Simulation summary

crystal & space group & system & theory & remark & result \\
\hline
MgB2GeN4 & I-42m & - & HSE06 & - & theoretical minimum direct energy gap 4.490 eV \\
Sc$_{2}$RuCo & P4/mmm, tetragonal & - & PBEsol & - & room-temperature resistivity 5.7 uOhm cm \\
Sc$_{4}$AlN$_{5}$ & Immm, orthorhombic & - & PBEsol & - & Voigt–Reuss–Hill shear modulus 161.9 GPa; Young's modulus (Voigt–Reuss–Hill average) 389.4 GPa; Poisson's ratio (Hill) 0.203; polycrystalline P-wave velocity 10.04 km s⁻¹; speed of sound (shear waves, polycrystal) 6.132 km s⁻¹; elastic-constant Debye temperature T$_{D}$ 915.6 K \\
Li$_{2}$Ga & Cmcm, orthorhombic & -1% uniaxial strain along [010] & r2SCAN & - & longest Ga bond length in the first coordination shell 3.133 Å; mean strain normal to the load axis 0.188 % \\
Pb3SnS4 & C2/m & +0.75% biaxial strain in the (001) plane & SevenNet-l3i5 (machine-learned potential) & - & mean atomic volume 26.8 Å^3/atom \\
Au2HgSiS4 & I-42m & - & HISS+SOC & - & mean atomic volume 21.6 Å^3/atom \\
TaAu$_{2}$Cu & P4/mmm, tetragonal & - & PBEsol & - & N(E) within ~0.2 eV of E$_{F}$ 0.496 states/eV per atom; average Fermi velocity 6.801 10⁵ m/s; Voigt–Reuss–Hill shear modulus 55.35 GPa; Young's modulus (Voigt–Reuss–Hill average) 151.4 GPa; C$_{11}$ 241.3 GPa; C$_{12}$ 153.8 GPa \\
ZrVSn & I4/mmm & - & PBEsol & - & mean atomic volume 19.1 Å^3/atom \\
CsNa$_{2}$SbS$_{4}$ & I$\bar{4}$2m, tetragonal & - & SOGGA11 & doubtful & directionally averaged hole effective mass (harmonic mean) 3.402 m_e \\
AgCuF6 & P312 & +1.2% shear strain between [11-20] and [1-100] & HSE06 & - & maximum atom-resolved spin moment 1.250 μB; strain energy 0.169 meV/atom; shear stress 0.391 GPa \\
AlB$_{2}$N$_{3}$ & I$\bar{4}$m2, tetragonal & at 3 GPa & LAK & - & theoretical electronic band gap 4.30 eV \\
NiCu$_{3}$In$_{2}$ & P$\bar{3}$m1, trigonal & -1.2% biaxial strain in the (10-10) plane & LDA (VWN) & - & N(E) within ~0.2 eV of E$_{F}$ 0.326 states/eV per atom \\